compound; symmetry; system; functional; remark; result
In3AsS3; #8; uniaxial [001] strain of +4.5%, laterally clamped; AM05; -; "strain energy per atom 9.203 meV per atom; uniaxial normal stress (compression negative) 2.187 GPa"
YBS3; #12; +0.75% isotropic strain within the (001) plane; PET-OMAD-S (machine-learned potential); -; "strain energy per atom 0.880 meV per atom; mean in-plane stress σ∥ (positive = tensile) 1.052 GPa"
AgSrO2; #12; uniaxial strain ∥ [001]: +2.4%; LDA; -; "strain energy per atom 2.186 meV per atom; uniaxial normal stress (compression negative) 2.124 GPa"
Mg2Cd3Se5; R-3m; +3.6% shear strain between [1-100] and [11-20]; optB88-vdW; -; "strain energy per atom 3.126 meV per atom; σ_shear 1.263 GPa"
Hf3PbO8; Immm; -3% biaxial strain in the (001) plane; rev-vdW-DF2; -; "strain energy per atom 39.10 meV per atom; mean in-plane stress σ∥ (positive = tensile) -17.36 GPa"
half-Heusler TiPtGe; F-43m; +1% uniaxial strain along [001]; SOGGA11; -; "strain energy per atom 0.725 meV per atom; uniaxial normal stress (compression negative) 1.386 GPa"
GaCuC4N4; #215; uniaxial [111] strain of +1.5%, laterally clamped; r²SCAN; -; "strain energy per atom 0.866 meV per atom; uniaxial normal stress (compression negative) 0.944 GPa"
Ga2InP3; #36; +2.4% equibiaxial strain in (100), other strain components zero; r²SCAN; -; "strain energy per atom 14.93 meV per atom; mean in-plane stress σ∥ (positive = tensile) 4.308 GPa"
WNa3O3F3; #146; uniaxial [0001] strain of +2.4%, laterally clamped; LDA; -; "strain energy per atom 1.251 meV per atom; uniaxial normal stress (compression negative) 1.780 GPa"
Ca3AlGa2Si2NbO14; C2; +1% uniaxial strain along [100], other dimensions held; GGA-PBEsol; -; "strain energy per atom 0.566 meV per atom; uniaxial normal stress (compression negative) 1.496 GPa"
Mg3BN3; #123; +2% equibiaxial strain in (001), other strain components zero; LDA; -; "strain energy per atom 7.033 meV per atom; mean in-plane stress σ∥ (positive = tensile) 5.841 GPa"
ordered In0.25Al0.75Sb; #25; uniaxial strain ∥ [100]: +0.8%; PBEsol+D3; -; "strain energy per atom 0.449 meV per atom; uniaxial normal stress (compression negative) 0.590 GPa"
Sc2ZnSnO6; R3; -2% uniaxial strain along [0001]; MACE-MPA-0 (machine-learned potential); -; "strain energy per atom 2.523 meV per atom; uniaxial normal stress (compression negative) -3.323 GPa"
GeSc2Te4; #166; +0.5% isotropic strain within the (0001) plane; rVV10; -; "strain energy per atom 0.365 meV per atom; mean in-plane stress σ∥ (positive = tensile) 0.389 GPa"
B-V2O5; -; +4.5% isotropic strain within the (010) plane; PET-OMat-S (machine-learned potential); -; "strain energy per atom 30.15 meV per atom; mean in-plane stress σ∥ (positive = tensile) 9.560 GPa"
high-pressure clinoenstatite (MgSiO3); C2/c; -2.25% biaxial strain in the (001) plane, other dimensions held; rigid-ion Morse (force field); -; "strain energy per atom 7.818 meV per atom; mean in-plane stress σ∥ (positive = tensile) -5.396 GPa"
Al4Fe5Si; #123; +3% equibiaxial strain in (110), other strain components zero; PET-OMat-S (machine-learned potential); -; "strain energy per atom 25.03 meV per atom; mean in-plane stress σ∥ (positive = tensile) 10.60 GPa"
L10 AuCu; P4/mmm; -0.8% uniaxial strain along [001]; HSE; doubtful: the k-mesh, or the interpolation on it, may be too coarse; "strain energy per atom 0.478 meV per atom; uniaxial normal stress (compression negative) -0.847 GPa"
Ga3B2P3Sb2; #160; +1% equibiaxial strain in (0001), other strain components zero; PET-OMAD-S (machine-learned potential); -; "strain energy per atom 2.126 meV per atom; mean in-plane stress σ∥ (positive = tensile) 1.760 GPa"
ordered In0.75Al0.25P; #121; -1.6% isotropic strain within the (100) plane; PET-OMAD-S (machine-learned potential); -; "strain energy per atom 3.523 meV per atom; mean in-plane stress σ∥ (positive = tensile) -1.487 GPa"
PdTlRbF3Br; #6; +2% isotropic strain within the (001) plane; GGA-PBEsol; -; "strain energy per atom 2.255 meV per atom; mean in-plane stress σ∥ (positive = tensile) 0.784 GPa"
BaSrScNbO6; Cm; +1% biaxial strain in the (001) plane; PET-MAD-S 1.6 (machine-learned potential); -; "strain energy per atom 2.364 meV per atom; mean in-plane stress σ∥ (positive = tensile) 2.782 GPa"
Ga4AlP4As; Imm2; -1.6% biaxial strain in the (010) plane; r²SCAN; -; "strain energy per atom 6.352 meV per atom; mean in-plane stress σ∥ (positive = tensile) -3.107 GPa"
D022 Al3Nb; -; -0.8% isotropic strain within the (110) plane; MACE-MPA-0 (machine-learned potential); -; "strain energy per atom 2.631 meV per atom; mean in-plane stress σ∥ (positive = tensile) -3.482 GPa"